[LDA (Quantum ESPRESSO, on a learned potential's structure, mesh ang: 48)] Σ5(210) GB in Cu with interstitial S at site 1: grain boundary segregation energy per defect = -1.11 eV
[HSE06 + spin-orbit coupling] sample 2 of the contact of amorphous Pt0.50Si0.50 on silicon with Si replaced by P at plane 2, site 4 (4 Si neighbours): segregation energy ΔE_seg vs. bulk = -1.07 eV, change in electron Schottky barrier height = -0.424 eV
[r2SCAN (VASP, relaxed)] B_i in the a-Ti0.50Si0.50 layer of a contact to Si (site 3, coordination 1 Ti + 3 Si, sample 1): segregation energy ΔE_seg vs. bulk = -0.605 eV, change in electron Schottky barrier height = -0.0162 eV, dopant-induced volume change ΔV = 1.66 Å³
[RPA (GPAW)] oxygen on a monolayer of Al on Os on Pd(111): adsorption energy of atomic oxygen at 1/4 monolayer coverage = -4.66 eV, adsorption energy of oxygen on increasing the coverage from 1/4 to 1/2 ML = -4.68 eV
[PET-MAD (a learned potential, unrelaxed)] B substituting for Ge on the film side of the interface between Ge and amorphous Ti0.50Ge0.50 (sample 1, site 8, coordinated by 5 Ti and 2 Ge): segregation energy ΔE_seg vs. bulk = -0.268 eV
[MP2 (PySCF)] H3C–SiH3 bond insertion by GeH(CH3): energy barrier of the insertion reaction = 66.72 kJ mol⁻¹, ΔE of reaction = -154.02 kJ mol⁻¹, ΔEST of the inserting species = 113.83 kJ mol⁻¹
[r2SCAN (VASP, relaxed)] In_i in the a-Ti0.50Si0.50 layer of a contact to Si (site 1, coordination 2 Ti + 8 Si, sample 10): segregation energy ΔE_seg vs. bulk = -0.764 eV, change in electron Schottky barrier height = -0.0142 eV, dopant-induced volume change ΔV = 6.86 Å³
[LDA (Quantum ESPRESSO, on a learned potential's structure)] (11-22) grain boundary in ruthenium with interstitial carbon at both site 2 and site 3: grain boundary segregation energy per defect = -1.01 eV, grain boundary excess energy = -0.502 J/m2
[r2SCAN (our DFT code, free layers: 2, layers: 4, spin orbit: False)] oxygen on a monolayer of Pt on Pt on Al(111): adsorption energy of atomic oxygen at 1/4 monolayer coverage = -1.43 eV, adsorbate-induced work function change at 1/4 ML = -0.01 eV, perpendicular O vibrational frequency at 1/4 ML = 440 1/cm
[r2SCAN (VASP, four layers)] O/Ru(1 ML)/Rh(111): adsorption energy of atomic oxygen at 1/4 monolayer coverage = -3.02 eV, adsorption energy of oxygen on increasing the coverage from 1/4 to 1/2 ML = -2.50 eV, adsorbate-induced work function change at 1/4 ML = 0.15 eV, perpendicular O vibrational frequency at 1/4 ML = 503 1/cm
[PET-MAD (a learned potential)] Si⁰–Si²⁺–O diffusion pathway for sodium at the interface between (001) silicon and SiO2 (model A, entry 11: Si–Si = 2.33 Å, Si–O–Si = 138°) subjected to +4.3% strain: final-state energy relative to the initial state of the hop = -1.42 eV, migration barrier = 0.315 eV
[PET-MAD (a learned potential)] Cl-segregated Σ5(310) GB of W (2-fold cell, interstitial position 1): grain boundary segregation energy per defect = -1.87 eV, excess volume Vex = 0.620 Å
[PET-MAD (a learned potential)] Si hopping along O-Si⁴⁺-CH2(for O) at a Si(001)/SiO2 interface, model A (around 3: Si-O-Si 124° and 162°) at -5.0% strain: E_form vs. the atom in crystalline Si = 4.21 eV, final-state energy relative to the initial state of the hop = 0.0673 eV
[PET-MAD (a learned potential, unrelaxed)] amorphous Ti0.50(Si,Ge)0.50 contact to Si0.5Ge0.5 with Ge replaced by P at film site 3 (neighbouring atoms 4 Ti, 2 Ge and 1 Si, sample 4): segregation energy ΔE_seg vs. bulk = -0.637 eV
[HSE06] gallium diffusion via Si⁰-Si³⁺-O in the rough Si(001)/SiO2 interface model (entry 2, d(Si-Si) = 2.27 Å, ∠Si-O-Si = 124°) with a net charge of +1: E_form vs. the atom in crystalline Si and a host of equal charge = -1.20 eV, final-state energy relative to the initial state of the hop = 3.79 eV, migration barrier = 5.13 eV
[PET-MAD (a learned potential)] O on Re–Ru–Re(0001) under +2% strain: adsorption energy of atomic oxygen at 1/4 monolayer coverage = -4.79 eV, adsorption energy of oxygen on increasing the coverage from 1/4 to 1/2 ML = -4.73 eV, oxygen adsorption energy for the coverage step from 1/2 to 1 ML = -3.95 eV, perpendicular O vibrational frequency at 1/4 ML = 524 1/cm